Computed values

At the rev-vdW-DF2//r2SCAN+rVV10 level, the reaction H(surface) + 1/2 Br2(g) → Br(surface) + 1/2 H2(g) on Br-substituted H/4H-SiC(0001̄) (one H atop each outermost C, 3.1 H per nm² replaced) (0.98 nm² supercell) (remark: r2SCAN+rVV10 missed its lab check on metals; on the hexagonally stacked one of this polytype's two terraces) shows an integral reaction energy at this coverage, averaged from zero coverage of -0.03 eV.

At the r2SCAN with a full core hole level, an O atom (neighbours Ga at 1.91 Å (which has 5 O), Zn at 1.92 Å (4 O), In at 2.44 Å (6 O)) in amorphous In-Ga-Zn oxide (In:Ga:Zn = 1:4:1) (defect-free, quenched sample 3, 1 eV broadening, energy scale calibrated to ZnO's measured peak) (remark: not checked against measurements; a learned potential made the glass) shows an O K-edge XAS peak cross-section (1st of 4 peaks) of 1.21 Mb, a maximum cross-section σ_max of O K-edge absorption peak 2 of 4 of 0.65 Mb, a photoabsorption cross-section σ at the 3rd of 4 O K-edge peaks of 0.61 Mb and a peak absorption cross section σ_peak at the oxygen K edge (4th peak out of 4) of 0.47 Mb.

According to TASK, substitutional In on an Hf site near the amorphous HfO₂/amorphous InGa₃Zn₂O₈ interface (at a depth of 0.4 Å in amorphous HfO₂ from interface 1, 6-fold coordinated by O) (remark: one site in one model; involves a charge at which the stack's own anions bond to each other; not converged with the cell's size; the same calculation in HSE06 missed its lab check) has a U_eff (q = 0) of -0.72 eV.

At the LAK on r2SCAN geometries level, the P-4m2 phase of GaAlAs₂ in which magnesium substitutes for 12.5% of the gallium atoms (1.4×10²¹ dopants per cm³) (periodically doped ordered alloy, neutral impurities, r2SCAN cell parameters from before doping, excluding SOC) (remark: not checked against measurements) shows a Γ-valley offset from the conduction band edge in the undoped material of 0.142 eV, a change in Γ-valley energy upon doping, measured from the conduction band edge of 0.037 eV, an undoped-host energy of the Γ–M conduction valley 0.94 of the way from Γ toward M, measured from the CBM of 0.247 eV and a doping-induced change in the energy of the conduction valley at 0.94 of the way along Γ→M relative to the CBM of -0.081 eV.

At the r2SCAN + T-matrix level, a Si substitutional on O in alpha-Al₂O₃ in No. 167 (+4 charge state, Si relaxes to an interstitial-like position next to the vacated site) (remark: not checked against measurements; the defect's scattering is probably a little low; a charged defect's resonance can depend on the cell's size) shows a lowest frequency of resonant phonon scattering, identified from phase shifts, sharp or broad of 3.9 THz.

At the HSE06 (relaxed in HSE06) level, amorphous indium gallium oxide (In:Ga = 1:1 in atomic ratio) with interstitial oxygen (site whose q = 0 optimized structure is a peroxide, cation distances 2.00 Å (Ga) and 2.16 Å (In) for one O, 2.22, 2.34 and 2.53 Å (all In) for the other, n-type limit with EF at the CBM, ½O₂ reservoir) (remark: a learned potential made the glass; not checked against measurements, and a related check on crystals missed; one site in one model; includes a lasting rearrangement of the glass) shows an energy of formation for charge state -1 of 0.41 eV and an energy of formation for charge state -2 of -1.41 eV.

According to PBEsol on r2SCAN geometries, Ga diffusion by exchange with a vacancy in hexagonal NbB₂ in No. 191 (occupying the Nb lattice site, associated with a missing Nb atom) (remark: the same calculation in r2SCAN missed its lab check) has an Ea for diffusion at constant cv of 4.54 eV.

At the r²SCAN level, W diffusion by exchange with a vacancy in cubic OsAl in No. 221 (occupying the Al lattice site, associated with a missing Al atom) shows a net Bader charge of the W atom in the transition state of 1.01 e, a local magnetic moment on W in the transition state of 0 μ_B, a transition-state relaxation volume of 4.7 Å^3 and a minimum W-Os distance at the transition state of 2.40 angstrom.

According to ωB97M-V/SMD//B3LYP-D4, the first intermediate in the aqueous cleavage of the Si-Si bond of SiH2F-SiH3 (a cluster model of silicon) by water (helped by H3PO4) (3 further explicit waters, etchant at 1 mol/L, associative path; at this point: adduct) has a Si–Si(leaving group) Wiberg bond index of 0.83, an IAO charge on the central Si atom of 1.03 e, a leaving Si atom charge (IAO) of 0.19 e and a Wiberg bond index of the newly formed Si–O bond of 0.62.

According to rev-vdW-DF2, a bilayer of SnSSe (Se-Sn-S from the bottom) on ZrS2 in AbC BaC stacking (sites lettered from the bottom, anions in capitals, strained to a common lattice) (remark: not checked against measurements) has a VBM relative to the vacuum level above of -6.354 eV and a vacuum-aligned CBM (top-side vacuum reference) of -5.791 eV.

At the PBEsol ΔSCF on HSE06 geometries level, an N atom (bonded to 1 H at 1.01 Å and 3 Ga at 1.95 to 1.96 Å; bonded to the added H; 6.4 Å into the GaN from the interface at the N face (000-1) of GaN) at interstitial H (charge +1; 5.4 Å into the GaN from the interface at the N face (000-1) of GaN) in a stack of Al₂SiO₅/GaN(0001) (remark: atoms' shifts narrowly missed their lab check; one small model of the interface) shows a N 1s core-level shift relative to the mean binding energy inside defect-free GaN of 1.14 eV, a N 1s initial-state shift with respect to the average binding energy in the interior of the GaN without the defect of 0.76 eV and a ΔEB(N 1s), final-state component, referred to the average line inside the GaN in the defect-free structure of 0.38 eV.

According to r2SCAN+rVV10 with HSE06 band edges, a Ni interstitial defect in 2H-MoTe₂ (each chemical potential set to the energy per atom of the pure element) (remark: a lower state may be missing; not checked against measurements) has a formation energy ΔEf with the Fermi level at the center of the bandgap of 0.77 eV and a favored charge state for the Fermi level at the gap center of 0.00 e.

According to DD-PBE0 on HSE06 geometries, a Cu substitutional on Sn in rutile SnO₂ in No. 136 (charge 0, spin 3/2, about C2v symmetry, nucleus: Sn with 6 O at 2.02 to 2.22 Å, 3.92 Å from the atom with the most spin, mean of 2 alike) (remark: the ground state is unsure) has a site spin magnetisation (Voronoi-cell integration) of -0.006 electrons.

At the PBEsol level, the band of the Si-N stretch of NH2 bonded to Si (3 modes per cell) on β-Si3N4(10-10) with 4.5 NH2 and 4.5 NH per nm² (1.3 nm² cell) (remark: not checked against measurements) shows an IR intensity per cell with the field normal to the surface of 200 km/mol.

According to harmonic transition-state theory on rev-vdW-DF2, the HfSi(210) surface reaction SiCl₂F₂* → SiCl₂F* + F* (Si-terminated slab, cell edges b < c < a) (remark: this method missed its lab check on barriers; DFT didn't follow the whole path) has a log10(kf/s⁻¹) at 200 °C of 8.6, a log10(kf/s⁻¹) at 300 °C of 9.2, a log10(kf/s⁻¹) at 400 °C of 9.6, a log10 of the reverse rate coefficient in s⁻¹ per surface site at 300 °C, for unit coverages of the reacting species of -5.9 and a log10 of the reaction probability per incident gas molecule at 300 °C of -2.7.

At the PBEsol ΔSCF on r2SCAN+rVV10 geometries level, a surface In atom (bonded to 5 O, and to O of the adsorbate; 0.9 Å below the adsorbate-free surface's top heavy atom) beside intact adsorbed MeOH on clean bixbyite In₂O₃(111) surface (surface concentration Γ = 0.56 nm⁻²) shows an In 3d5/2 relative binding energy (substrate line set to zero) of -0.07 eV.